At the r²SCAN+D3(BJ) level, monoclinic C8H10 (No. 14) (under 3 GPa) shows a conduction-band effective mass of 1.70 m0.